First-principles data

- dried a-SiO$_{2}$ slab with a free OH coverage of 1.4 nm⁻² and strained Si exposed at the surface, surface O atom (bonded to Si, and to C of the adsorbate; 1.2 Å below the adsorbate-free surface's top heavy atom) beside reacted benzaldehyde (inserted into a surface Si-O bond), coverage 0.69 per nm²: r2SCAN ΔSCF on r2SCAN+rVV10 geometries (remark: its lab check passed, but had no case like this; one small patch, and a learned potential made the glass; the surface is metastable, as it has a lower form; other products may be lower) O 1s XPS binding energy referred to the vacuum level of the surface before adsorption and calibrated to a single measured peak 537.77 eV, O 1s binding energy shift relative to the substrate peak -0.40 eV, initial-state O 1s chemical shift referenced to the substrate signal -0.08 eV, final-state component of the O 1s CLS (referenced to the substrate line) -0.32 eV